First-principles data

compound; space group; case; method; remark; result
a-InGaZnO (In:Ga:Zn = 3:2:1); -; "Zn atom (bonded to 5 O; 3.68 Å from the defect) at interstitial H (charge -1; as a hydroxyl; nearest metals Ga at 2.5 Å, In at 2.7 Å, In at 2.9 Å, In at 2.9 Å and In at 3.0 Å)"; LAK on r2SCAN geometries; "such values missed their lab check; a learned potential made the glass; it may ionize in a larger cell; metals trap two of the electrons, and in HSE06 such forms are almost never as stable as charge +1; includes a lasting rearrangement of the glass; the sign means little, as η is near 1"; QCC C_Q for Zn-67 10.5 MHz
AlCl3 adsorbed on Al-terminated Al3Ta(110) precovered with 5.7 I per nm²; -; 1.4 nm² cell; RPBE//rev-vdW-DF2; "the same calculation in rev-vdW-DF2 missed its lab check on clean surfaces; it binds differently on the clean surface"; E_ads − E_ads(clean surface), positive if weaker 1.30 eV
SiC; P63mc; substitutional P on the C site at the C-core 30° Shockley partial in the basal plane, 4H polytype, Burgers vector 1/3⟨1-100⟩, line along ⟨11-20⟩, glide plane (0001), core structure: glide set, with its core atoms paired along the line, one defect per 12.3 Å of line; HSE06 on r2SCAN geometries; the same calculation in r2SCAN missed its lab check in Si; binding energy to the dislocation in charge state +1 (positive = attractive) 1.29 eV
NiAl; Pm-3m; rearranged defect that started as H on the Al site; RPBE; "not checked against measurements; a host atom left its site as it relaxed"; "E_f − E_f,min for H sites, Ni-rich limit bounded by zero native defect formation energy 0.55 eV; E_f − E_f,min for H sites, Al-rich limit bounded by zero native defect formation energy 1.78 eV; formation energy relative to the most stable H site, at the midpoint of the chemical potential range 1.00 eV"
reaction Hf(N(CH3)2)3(Cp)* + H* → Hf(N(CH3)2)2(Cp)* + HN(CH3)2* on Hf/N-terminated HfN(100); -; -; r2SCAN+rVV10//rev-vdW-DF2; "the same calculation in rev-vdW-DF2 missed its lab check; a lower path, on which other bonds change too, may exist; only an estimate, as no saddle converged"; activation energy Ea (reference: reactants adsorbed separately) 3.09 eV
free-standing Hf0.5Zr0.5O2 slab (parent phase: polar orthorhombic Pca21, orientation: (001), cation layers: 6); -; bulk P ∥ c, alternating Hf/Zr planes, unpassivated, faces labeled by P as cut; r2SCAN+rVV10; "this method missed its lab check; the film left that phase as it relaxed, and what it became depends on the search"; "bulk-referenced out-of-plane strain between cation planes 1 and 2 (labeled from the face with positive bound polarization charge) 4.3 %; bulk-referenced out-of-plane strain between cation planes 3 and 4 (labeled from the face with positive bound polarization charge) 3.5 %; bulk-referenced out-of-plane strain between cation planes 4 and 5 (labeled from the face with positive bound polarization charge) 4.3 %; bulk-referenced out-of-plane strain between cation planes 5 and 6 (labeled from the face with positive bound polarization charge) 4.3 %"
(0001)-oriented α-Al2O3 with a hydroxylated surface, 15.3 bridge-bonded OH per nm²; -; "reaction O-H* + O-SiH(NMe2)2* → (O)2SiH(NMe2)* + HNMe2 (later ligand exchange; following O-H* + SiH(NMe2)3 → O-SiH(NMe2)2* + HNMe2; the grafted Si is bonded to one O of the surface), 1.37 nm² surface cell"; rev-vdW-DF2//r2SCAN+rVV10; "r2SCAN+rVV10 missed its lab check on barriers; a higher saddle may lie on the way; a lower path may exist"; activation energy 0.76 eV
hydroxylated w-ZnO(10-10) with terminal OH, bridging OH and H2O coverages of 3.0, 3.0 and 3.0 nm⁻² respectively; -; band of the Zn-O stretch of OH bonded to Zn (4 modes per cell), cell area 1.3 nm²; r2SCAN+rVV10; -; "average bond length for the stretching mode 1.931 Å; longitudinal Cartesian force constant between the bonded atoms 8.4 eV/Å²"